First-principles data

r2SCAN+SOC predicts that Ga4AlP3NSb [Cm, #8] (remark: doubtful: it includes the strain energy of another functional's geometry) has an energy of mixing from Ga4AlP4Sb and Ga4AlN4Sb in the Imm2 structure of 49.48 meV/atom.